Computed values

Task: estimate the rev-vdW-DF2//r2SCAN+rVV10 result for the reaction 2 C8H17S* → C16H34S* + S* at a full inhibitor layer of 1-octanethiol (bound by OctSH → C8H17S* + ½ H2; 5.6 per nm²) on clean TiN(100) (surface cell area 1.78 nm²) (remark: r2SCAN+rVV10 missed its lab check on layers' densities and losses; a higher saddle may lie on the way).
Answer: activation energy Ea 1.84 eV

Task: estimate the transition-state theory on optB88-vdW//r2SCAN+rVV10 result for H2O adsorbed on a full inhibitor layer of (dimethylamino)dimethyl(octyl)silane (bound by SiMe2(nOct)(NMe2) + H* → SiC10H23* + C2H7N; 2.8 per nm²) on amorphous SiO2 surface bearing 4.1 OH groups per nm² (at a gas pressure of 10 Pa, in a 1.45 nm² simulation cell) (remark: r2SCAN+rVV10 missed its lab check on layers' densities and losses; one patch of a glass that a learned potential made; the reference surface relaxed to a lower form; the slab has a lower form).
Answer: log10(θ) at adsorption-desorption equilibrium for the intact molecule, 250 °C, reactions ignored -7.3

Task: estimate the r2SCAN+rVV10 result for the reaction [C8H18O3P]H* + Hf(NMe2)4 → [C8H18O3P]Hf(NMe2)3* + HNMe2 (Hf(NMe2)4 = tetrakis(dimethylamido)hafnium) at a full inhibitor layer of octylphosphonic acid (bound by OctPO3H2 → PC8H18O3* + ½ H2; 5.4 per nm²) on bare W(110) surface (surface cell area 1.48 nm²) (remark: not checked against measurements; from a constrained structure, not a true saddle).
Answer: transition-state energy relative to the separated reactants 8.10 eV and activation barrier from the adsorbed state 8.70 eV

Task: estimate the transition-state theory on HSE06-D3(BJ)//r2SCAN+rVV10 result for the reaction [C6H6N]* + Ru(EtCp)2 → EtCp* + [C6H6N]Ru(EtCp) (Ru(EtCp)2 = bis(ethylcyclopentadienyl)ruthenium) at a full inhibitor layer of aniline (bound by aniline + OH* → C6H6N* + H2O; 2.7 per nm²) on amorphous MoO3 with 4.1 × 10¹⁴ OH/cm² (model of Mo native oxide) (at a gas pressure of 10 Pa, in a 1.46 nm² simulation cell) (remark: not checked against measurements; a structure isn't fully relaxed; from a constrained structure, not a true saddle; one patch of a glass that a learned potential made; the product can fall back, so it assumes a further step that takes 1 s; with estimated vibrations).
Answer: lg(r_net / s⁻¹) per site, competing pathways excluded, T = 150 °C -30.2, lg(r_net / s⁻¹) per site, competing pathways excluded, T = 250 °C -24.2 and lg(r_net / s⁻¹) per site, competing pathways excluded, T = 350 °C -19.8

Q: What does rev-vdW-DF2//r2SCAN+rVV10 give for the reaction Mo(CO)6 → Mo(CO)5* + CO on chlorinated monoclinic HfO2(-111), with 2.3 terminal Cl and 6.9 bridging Cl per nm² (1.31 nm² cell) (remark: r2SCAN+rVV10 missed its lab check on barriers; includes the strain of a crowded layer)?
A: The activation barrier from the adsorbed state is 1.47 eV and the transition-state energy relative to the separated reactants is 1.08 eV.

Q: What does r2SCAN+rVV10 give for the reaction Hf(NEtMe)4 → C12H31HfN4* + H* (by C-H scission; Hf(NEtMe)4 = tetrakis(ethylmethylamido)hafnium) on bare Co(0001) surface (surface cell area 1.47 nm²)?
A: The net Bader charge of the reacting Co atom at the TS is 0.07 e, the net Bader charge of the reacting C atom at the TS is 0.27 e and the net Bader charge of the reacting H atom at the TS is -0.15 e.

Task: estimate the transition-state theory on rev-vdW-DF2//r2SCAN+rVV10 result for the reaction AlH3(NMe3) → AlH2(NMe3)* + H* (AlH3(NMe3) = trihydrido(trimethylamine)aluminium) at a full inhibitor layer of butanethiol (bound by BuSH → C4H9S* + ½ H2; 6.1 per nm²) on bare Cu(111) surface (at a gas pressure of 10 Pa, in a 1.48 nm² simulation cell) (remark: not checked against measurements; a surface atom is drawn up, over an unknown barrier; from a constrained structure, not a true saddle; with estimated vibrations).
Answer: log10 of the rate constant from the adsorbed state in s⁻¹ at 250 °C -19.4

Q: What does transition-state theory on rev-vdW-DF2//r2SCAN+rVV10 give for the reaction O-H* + MoO2Cl2 → O-MoO2Cl* + HCl at a full inhibitor layer of (dimethylamino)dimethyl(3,3,3-trifluoropropyl)silane (bound by SiMe2(C2H4CF3)(NMe2) + H* → SiC5H10F3* + C2H7N; 1.8 per nm²), less one molecule per cell, on amorphous Al2O3 with 7.2 OH per nm² (1.11 nm² cell, gas at 10 Pa) (remark: not checked against measurements; one patch of a glass that a learned potential made; the slab has a lower form; with estimated vibrations)?
A: The Arrhenius activation energy at 400 °C, relative to the adsorbed state is 0.80 eV, the log10 of the rate constant from the adsorbed state in s⁻¹ at 400 °C is 7.2, the log10 kr (reverse reaction, kr in s⁻¹) at 400 °C is 11.0 and the log10 of the fraction of impinging molecules that react at 400 °C is -0.7.